Calculated properties

formula	case	theory	remark	result
amorphous Al2O3 film on amorphous SiO2	O atom (bonded to 2 Al at 1.71 to 1.72 Å with an angle of 167°; 3.3 Å from the defect's centre; 4.7 Å into the amorphous Al2O3 from the interface) at an O vacancy with added 2 H (charge +4; 2.0 Å into the amorphous Al2O3 from the interface) in a stack	r²SCAN ΔSCF on HSE06 geometries	atoms' shifts narrowly missed their lab check; one small model of the interface; includes a wider rearrangement of the stack; an unsure alignment; atoms move off their sites; the passivant doesn't stay bonded at the defect	core-level O 1s binding-energy shift (relative to the same atom without the defect) 2.45 eV
amorphous oxide with a metal composition of In:Ga:Zn = 2:1:3	O atom (of a hydroxyl; neighbours Ga at 1.91 Å (which has 4 O), Zn at 2.23 Å (5 O), In at 2.30 Å (6 O); H at 1.012 Å; 1.01 Å from the defect) at interstitial H (charge +1; as a hydroxyl; nearest metals Ga at 2.2 Å, Zn at 2.4 Å, Zn at 2.6 Å, Ga at 2.9 Å and In at 2.9 Å)	r²SCAN ΔSCF	a learned potential made the glass; without the cell's charged background, about 0.2 eV higher per unit of positive charge	core-level O 1s binding-energy shift (relative to its element's mean in the defect-free film) 1.71 eV
amorphous Al2O3 film on amorphous InGaZnO4	O atom (bonded to 2 Al at 1.77 to 1.79 Å and 1 In at 2.01 Å; bonded to the added In; 0.7 Å into the amorphous Al2O3 from the interface) at In on Al's site (charge 0; 1.4 Å into the amorphous Al2O3 from the interface) in a stack	PBEsol ΔSCF on HSE06 geometries	atoms' shifts narrowly missed their lab check; one small model of the interface; includes a wider rearrangement of the stack; atoms move off their sites	core-level O 1s binding-energy shift (relative to the same atom without the defect) -0.17 eV; initial-state part of the O 1s shift (relative to the same atom without the defect) 0.13 eV; final-state (screening) part of the O 1s shift (relative to the same atom without the defect) -0.30 eV
amorphous gallium zinc oxide with an atomic Ga:Zn ratio of 1:1	O atom (neighbours Ga at 1.92 Å (which has 4 O), Ga at 1.94 Å (4 O), Ga at 2.02 Å (4 O), Zn at 2.05 Å (4 O); 3.96 Å from the defect) at an O vacancy (charge +2; the missing O was bonded to 2 Ga and 1 Zn; nearest metals Ga at 2.0 Å, Ga at 2.1 Å, Zn at 2.5 Å, Ga at 3.3 Å and Ga at 3.4 Å)	HSE06 ΔSCF on r²SCAN geometries	not checked against measurements; a learned potential made the glass; without the cell's charged background, about 0.2 eV higher per unit of positive charge	core-level O 1s binding-energy shift (relative to its element's mean in the defect-free film) 1.06 eV
amorphous In-Ga oxide (In:Ga = 1:2)	O atom (neighbours Ga at 1.88 Å (which has 4 O), Ga at 1.90 Å (4 O), Ga at 1.91 Å (4 O); 2.08 Å from the defect) at an O vacancy (charge +2; the missing O was bonded to 3 Ga; nearest metals Ga at 2.0 Å, Ga at 2.1 Å, Ga at 2.2 Å, In at 3.2 Å and Ga at 3.7 Å)	LAK ΔSCF on r²SCAN geometries	not checked against measurements; a learned potential made the glass; includes a lasting rearrangement of the glass; without the cell's charged background, about 0.2 eV higher per unit of positive charge	core-level O 1s binding-energy shift (relative to its element's mean in the defect-free film) 1.18 eV
TiN(001)/m-ZrO2(010)/TiN(001) stack with 5.5 extra O atoms per nm²	O atom (bonded to 2 Zr at 1.98 to 2.39 Å and 1 Ti at 1.99 Å; 2.7 Å from the defect's centre; 2.1 Å into the monoclinic ZrO2(010) from the electrode's outer plane) at Cl on N's site (in the electrode's outer plane) in a stack	LAK ΔSCF on r²SCAN geometries	atoms' shifts narrowly missed their lab check; one small model of the interface	core-level O 1s binding-energy shift (relative to the same atom without the defect) -0.22 eV
amorphous In-Ga oxide (In:Ga = 3:1)	O atom (neighbours Ga at 1.87 Å (which has 4 O), Ga at 1.94 Å (3 O), In at 2.21 Å (6 O); 3.27 Å from the defect) at an O vacancy (charge 0; the missing O was bonded to 2 In and 2 Ga; nearest metals Ga at 1.5 Å, Ga at 1.7 Å, In at 2.5 Å, In at 2.7 Å and In at 3.6 Å)	r²SCAN ΔSCF	not checked against measurements; a learned potential made the glass	core-level O 1s binding-energy shift (relative to its element's mean in the defect-free film) 0.18 eV
amorphous gallium zinc oxide with an atomic Ga:Zn ratio of 2:1	O atom (neighbours Ga at 1.90 Å (which has 4 O), Ga at 1.91 Å (4 O), Zn at 1.97 Å (4 O), Zn at 2.14 Å (5 O)), no defects, quench #6	HSE06 ΔSCF on r²SCAN geometries	not checked against measurements; a learned potential made the glass	core-level O 1s binding-energy shift (relative to its element's mean in the defect-free film) 0.77 eV
amorphous oxide with a metal composition of In:Ga:Zn = 3:2:1	O atom (neighbours Ga at 1.81 Å (which has 4 O), In at 2.11 Å (5 O), In at 2.16 Å (6 O)), no defects, quench #3	LAK ΔSCF on r²SCAN geometries	not checked against measurements; a learned potential made the glass	core-level O 1s binding-energy shift (relative to its element's mean in the defect-free film) -0.05 eV
amorphous HfO2 film on amorphous InGa3Zn2O8	O atom (bonded to 1 H at 0.96 Å, 1 Ga at 1.86 Å and 1 Zn at 2.02 Å; bonded to the added H; 0.4 Å into the amorphous InGa3Zn2O8 from the interface) at Si on Ga's site with added H (charge +2; 1.8 Å into the amorphous InGa3Zn2O8 from the interface) in a stack	r²SCAN ΔSCF on HSE06 geometries	atoms' shifts narrowly missed their lab check; one small model of the interface; includes a wider rearrangement of the stack	core-level O 1s binding-energy shift (relative to the same atom without the defect) 2.78 eV
p(2×2) asymmetric-dimer reconstruction of clean Si(100)	O atom (in ClMoO2; bonded to Mo, and to Si of the surface; one of 2 alike) of reacted MoO2Cl2 (split into ClMoO2 (on Si) and Cl (on Si)), coverage = 0.85/nm2	PBEsol ΔSCF on r²SCAN+rVV10 geometries	not checked against measurements; other products may be lower	core-level O 1s binding-energy shift (relative to O bonded to Mo in gaseous MoO2Cl2) -2.68 eV
amorphous In-Zn oxide (In:Zn = 1:1)	O atom (of a hydroxyl; neighbours Zn at 2.05 Å (which has 5 O), Zn at 2.05 Å (4 O); H at 0.974 Å; 0.97 Å from the defect) at interstitial H (charge -1; as a hydroxyl; nearest metals Zn at 2.5 Å, Zn at 2.7 Å, In at 2.8 Å, In at 2.8 Å and In at 3.0 Å)	LAK ΔSCF on r²SCAN geometries	a learned potential made the glass; it may ionize in a larger cell; metals trap two of the electrons, and in HSE06 such forms are almost never as stable as charge +1; without the cell's charged background, about 0.2 eV higher per unit of positive charge	core-level O 1s binding-energy shift (relative to its element's mean in the defect-free film) 0.28 eV
amorphous SiO2 between TiN(001) electrodes with 1.7 more O per nm²	O atom (bonded to 2 Si at 1.61 to 1.66 Å with an angle of 134°; 2.6 Å from the defect's centre; 3.7 Å into the amorphous SiO2 from the electrode's outer plane) at an O vacancy (3.9 Å into the amorphous SiO2 from the electrode's outer plane) in a stack	LAK ΔSCF on r²SCAN geometries	atoms' shifts narrowly missed their lab check; one small model of the interface	core-level O 1s binding-energy shift (relative to the same atom without the defect) -0.37 eV
amorphous indium gallium oxide with an atomic In:Ga ratio of 1:1	O atom (of a hydroxyl; neighbours Ga at 1.91 Å (which has 5 O), Ga at 1.99 Å (5 O); H at 0.989 Å; 0.99 Å from the defect) at interstitial H (charge -1; as a hydroxyl; nearest metals In at 2.4 Å, Ga at 2.4 Å, Ga at 2.5 Å, Ga at 2.8 Å and Ga at 3.1 Å)	LAK ΔSCF on r²SCAN geometries	a learned potential made the glass; it may ionize in a larger cell; metals trap two of the electrons, and in HSE06 such forms are almost never as stable as charge +1; without the cell's charged background, about 0.2 eV higher per unit of positive charge	core-level O 1s binding-energy shift (relative to its element's mean in the defect-free film) 1.23 eV
SiO2-covered 4H-SiC(1-100)	O atom (bonded to 2 Si at 1.64 to 1.75 Å with an angle of 106°; 3.0 Å from the defect's centre; 2.1 Å into the amorphous SiO2 from the interface) at interstitial H (charge -1; 1.2 Å into the amorphous SiO2 from the interface) in a stack	PBEsol ΔSCF on HSE06 geometries	atoms' shifts narrowly missed their lab check; one small model of the interface; its carriers may lie in a trap of the stack's own; atoms move off their sites; the H stays a proton, with its electrons on the stack's own atoms	core-level O 1s binding-energy shift (relative to the same atom without the defect) -1.80 eV; initial-state part of the O 1s shift (relative to the same atom without the defect) -2.07 eV; final-state (screening) part of the O 1s shift (relative to the same atom without the defect) 0.27 eV
metal-insulator-metal stack (monoclinic HfO2(001), Ti3AlC(001) electrodes)	O atom (bonded to 4 Hf at 2.11 to 2.37 Å; 3.7 Å from the defect's centre; 4.3 Å into the monoclinic HfO2(001) from the electrode's outer plane) at H on O's site (1.6 Å into the monoclinic HfO2(001) from the electrode's outer plane) in a stack	PBEsol ΔSCF on r²SCAN geometries	atoms' shifts narrowly missed their lab check; one small model of the interface; the stack's own moments are left out; the shift's zero is unsure by a few tenths of an eV	core-level O 1s binding-energy shift (relative to the mean line 3 to 5.5 Å from the metal in the monoclinic HfO2(001) without the defect) -0.01 eV; initial-state part of the O 1s shift (relative to the mean line 3 to 5.5 Å from the metal in the monoclinic HfO2(001) without the defect) 0.08 eV; final-state (screening) part of the O 1s shift (relative to the mean line 3 to 5.5 Å from the metal in the monoclinic HfO2(001) without the defect) -0.09 eV